Simulation summary

According to transition-state theory on ωB97M-V//r²SCAN+rVV10, the reaction [C4H9S]* + Y(MeCp)3 → MeCp* + [C4H9S]Y(MeCp)2 (Y(MeCp)3 = tris(methylcyclopentadienyl)yttrium) at a full inhibitor layer of butanethiol (bound by BuSH + OH* → C4H9S* + H2O; 3.3 per nm²) on amorphous HfO2 film surface with an areal OH density of 6.7/nm² (cell footprint 1.19 nm², gas pressure set to 10 Pa) (remark: not checked against measurements; from a constrained structure, not a true saddle; in the adsorbed product the ligand only bridges to the surface; one patch of a glass that a learned potential made; with estimated vibrations) has a log10 of the reverse rate constant in s⁻¹ (250 °C) of 5.8.
According to transition-state theory on r²SCAN+rVV10, the reaction [C6H5S]* + Mo(CO)6 → [C6H5S]Mo(CO)5* + CO at a full inhibitor layer of benzenethiol (bound by PhSH → C6H5S* + ½ H2; 2.8 per nm²) on pristine TiN(100) (cell footprint 1.78 nm², gas pressure set to 10 Pa) (remark: not checked against measurements; an unconfirmed saddle; with estimated vibrations) has a log10 of the reverse rate constant in s⁻¹ (250 °C) of 6.5 and a log10 of the reaction probability per collision (250 °C) of -12.4.
At the transition-state theory on optB88-vdW//r²SCAN+rVV10 level, the reaction C8H20NSi* → CH2* + C7H18NSi* at a full inhibitor layer of (tert-butyl)(dimethylamino)dimethylsilane (bound by SiMe2(tBu)(NMe2) → SiC8H20N* + ½ H2; 1.9 per nm²) on bare Ru(0001) slab (1.57 nm² periodic slab model) (remark: r2SCAN+rVV10 missed its lab check on layers' densities and losses; other bonds change too; the products may lie far above their lowest places; with estimated vibrations) shows a log10 of the reverse rate constant in s⁻¹ (250 °C) of 11.2.
According to transition-state theory on optB88-vdW//r²SCAN+rVV10, the reaction HfCl4 → HfCl3* + Cl* at a full inhibitor layer of isopropanol (bound by iPrOH → C3H7O* + ½ H2; 4.0 per nm²) on bare W(110) slab (cell footprint 1.48 nm², gas pressure set to 10 Pa) (remark: not checked against measurements; from a constrained structure, not a true saddle; the inhibitors move aside, over an unknown barrier; the top may be a constrained point on the way into the layer; with estimated vibrations) has a log10 of the reverse rate constant in s⁻¹ (250 °C) of 1.0.
According to transition-state theory on r²SCAN+rVV10, the reaction C11H19O2* + H2 → Hthd + H* at a full inhibitor layer of 2,2,6,6-tetramethyl-3,5-heptanedione (enol) (bound by Hthd → C11H19O2* + ½ H2; 1.3 per nm²) on bare Mo(110) (1.54 nm² cell, gas at 10 Pa) (remark: this method missed its lab check on layers' densities and losses; a higher saddle may lie on the way) has a log10 of the reverse rate constant in s⁻¹ (250 °C) of 9.7 and a log10 of the reaction probability per collision (250 °C) of -25.9.
At the transition-state theory on HSE06-D3(BJ)//r²SCAN+rVV10 level, the reaction MoCl5 → MoCl4* + Cl* at a full inhibitor layer of 3-hexyne (bound by hexyne + H* → C6H11*; 2.8 per nm²), less one molecule per cell, on w-CoO(0001) with a bridging OH density of 5.7 × 10¹⁴ cm⁻² (Co native oxide model) (cell footprint 1.40 nm², gas pressure set to 10 Pa) (remark: not checked against measurements; a surface atom is drawn up, over an unknown barrier; with estimated vibrations) shows a log10 of the reverse rate constant in s⁻¹ (400 °C) of 10.9.
According to transition-state theory on HSE06-D3(BJ)//r²SCAN+rVV10, the reaction O-H* + MoO2(acac)2 → O-MoO2(acac)* + Hacac (MoO2(acac)2 = bis(acetylacetonato)dioxomolybdenum) at a full inhibitor layer of acetic acid (bound by AcOH + OH* → C2H3O2* + H2O; 5.4 per nm²) on amorphous Al2O3 film surface with an areal OH density of 7.2/nm² (cell footprint 1.11 nm², gas pressure set to 10 Pa) (remark: not checked against measurements; one patch of a glass that a learned potential made; the inhibitors move aside, over an unknown barrier; the reference layer relaxed to a lower form; the slab has a lower form; with estimated vibrations) has a log10 of the reverse rate constant in s⁻¹ (250 °C) of 3.6 and a log10 of the reaction probability per collision (250 °C) of -26.5.
According to transition-state theory on optB88-vdW//r²SCAN+rVV10, the reaction HfCp(NMe2)3 → C11H22HfN3* + H* (by C-H scission; HfCp(NMe2)3 = (cyclopentadienyl)tris(dimethylamido)hafnium) at a full inhibitor layer of isopropanol (bound by iPrOH → C3H7O* + ½ H2; 3.4 per nm²) on bare Cu(111) slab (cell footprint 1.48 nm², gas pressure set to 10 Pa) (remark: not checked against measurements; a product has no bond to the surface, and might desorb; the inhibitors move aside, over an unknown barrier; with estimated vibrations) has a log10 of the reverse rate constant in s⁻¹ (250 °C) of 11.5.
According to transition-state theory on rev-vdW-DF2//r²SCAN+rVV10, the reaction O-H* + Hf(NEtMe)4 → O-Hf(NEtMe)3* + HNEtMe (Hf(NEtMe)4 = tetrakis(ethylmethylamido)hafnium) on hydroxylated wurtzite ZnO(0001), with 5.6 bridging OH per nm² (1.08 nm² cell, gas at 10 Pa) (remark: this method missed its lab check on sticking probabilities; crowded by its periodic images; other bonds change too; the polar slab has an unscreened field; with estimated vibrations) has a log10 of the reverse rate constant in s⁻¹ (250 °C) of 6.5 and a log10 of the reaction probability per collision (250 °C) of 0.0.
At the transition-state theory on ωB97M-V//r²SCAN+rVV10 level, the reaction O-[C3H9Si]* + Ni(dmap)2 → O-Ni(dmap)* + [C3H9Si]dmap (Ni(dmap)2 = bis(1-dimethylamino-2-propoxo)nickel) at a full inhibitor layer of (dimethylamino)trimethylsilane (bound by SiMe3(NMe2) + H* → SiC3H9* + C2H7N; 2.8 per nm²) on amorphous SiO2 film surface with an areal OH density of 4.1/nm² (cell footprint 1.45 nm², gas pressure set to 10 Pa) (remark: not checked against measurements; a higher saddle may lie on the way; one patch of a glass that a learned potential made; the slab has a lower form; with estimated vibrations) shows a log10 of the reverse rate constant in s⁻¹ (250 °C) of 6.8 and a log10 of the reaction probability per collision (250 °C) of -24.9.
At the transition-state theory on rev-vdW-DF2//r²SCAN+rVV10 level, the reaction O-H* + Ta(NMe2)5 → O-Ta(NMe2)4* + HNMe2 (Ta(NMe2)5 = pentakis(dimethylamido)tantalum) on disordered RuO2 on Ru(0001) with an OH density of 3.8 nm⁻² (ruthenium native-oxide model) (cell footprint 1.57 nm², gas pressure set to 10 Pa) (remark: this method missed its lab check on sticking probabilities; a structure isn't fully relaxed; its electronic state is in doubt; one patch of a glass that a learned potential made) shows a log10 of the reverse rate constant in s⁻¹ (250 °C) of 10.4 and a log10 of the reaction probability per collision (250 °C) of 0.0.
According to transition-state theory on r²SCAN+rVV10, the reaction [C2H3O2]* + HfCl4 → Cl* + [C2H3O2]HfCl3* at a full inhibitor layer of acetic acid (bound by AcOH + OH* → C2H3O2* + H2O; 4.5 per nm²), less one molecule per cell, on hydroxylated monoclinic ZrO2(-111), with 4.5 bridging OH per nm² (1.33 nm² cell, gas at 10 Pa) (remark: not checked against measurements; a higher saddle may lie on the way; an unconfirmed saddle; in the adsorbed product the ligand only bridges to the surface; with estimated vibrations) has a log10 of the reverse rate constant in s⁻¹ (250 °C) of 7.8.
According to transition-state theory on optB88-vdW//r²SCAN+rVV10, the reaction Ru(tmm)(CO)3 → C7H5O3Ru* + H* (by C-H scission; Ru(tmm)(CO)3 = tricarbonyl(trimethylenemethane)ruthenium) at a full inhibitor layer of (dimethylamino)trimethylsilane (bound by SiMe3(NMe2) → SiC5H14N* + ½ H2; 1.9 per nm²), less one molecule per cell, on bare Ir(111) (1.59 nm² cell, gas at 10 Pa) (remark: not checked against measurements; other bonds change too; with estimated vibrations) has a log10 of the reverse rate constant in s⁻¹ (250 °C) of 10.1 and a log10 of the reaction probability per collision (250 °C) of 0.0.
According to transition-state theory on rev-vdW-DF2//r²SCAN+rVV10, the reaction C5H14NSi* → CH2* + C4H12NSi* at a full inhibitor layer of (dimethylamino)trimethylsilane (bound by SiMe3(NMe2) → SiC5H14N* + ½ H2; 2.0 per nm²) on bare Rh(111) slab (0.99 nm² periodic slab model) (remark: r2SCAN+rVV10 missed its lab check on layers' densities and losses; its electronic state is in doubt; r2SCAN+rVV10's magnetism here may be an artefact; the products may lie far above their lowest places; with estimated vibrations) has a log10 of the reverse rate constant in s⁻¹ (250 °C) of 7.2.
According to transition-state theory on optB88-vdW//r²SCAN+rVV10, the reaction Ru(acac)3 → Ru(acac)2* + acac* (Ru(acac)3 = tris(acetylacetonato)ruthenium) on bare Co(0001) (1.47 nm² cell, gas at 10 Pa) (remark: r2SCAN+rVV10 missed its lab check on sticking probabilities; from a constrained structure, not a true saddle; with estimated vibrations) has a log10 of the reverse rate constant in s⁻¹ (250 °C) of 4.0.